Crystal	Space group	Case	Method	a-axis lattice thermal conductivity of a single 100 nm grain [W m-1 K-1]	Lattice contribution to the thermal conductivity along b within one grain of size 100 nm [W m-1 K-1]	Intragranular κ_lat along the c axis (grain size 100 nm) [W m-1 K-1]
PdPtS2	Pmmm	at 600 K	r2SCAN	12	17	11
SrCaS₂	P4/nmm	temperature: 300 K	r2SCAN+rVV10	7.2	7.2	3.6
Fe3Si2O8	P21/c	at 300 K	r2SCAN+U	4.5	5.3	4.6
M-fergusonite TmNbO₄	-	temperature: 300 K	r2SCAN	4.1	3.1	4.2
NiCoGeO4	Imma	at 600 K	r2SCAN+U	7.6	8.3	7.9
Ba₃Mn₂HfO₉	P6₃/mmc	temperature: 600 K	r2SCAN+U	2.4	2.4	2.8
Ga₄TeSe₃	P6₃mc	temperature: 600 K	r2SCAN+rVV10	5.3	5.3	0.26
MgBeSe₂	I4̄2d	temperature: 600 K	r2SCAN	5.5	5.5	4.9
Ba₂ScAlTe₅	Cmc2₁	temperature: 300 K	r2SCAN+rVV10	2.1	0.44	0.70
HoPS₄	I4₁/acd	temperature: 600 K	r2SCAN	0.64	0.64	0.72
VWSe₂S₂	P6̄m2	temperature: 600 K	r2SCAN+rVV10	21	21	0.48
reedmergnerite (NaSi₃BO₈)	-	temperature: 600 K	r2SCAN	2.4	2.2	2.2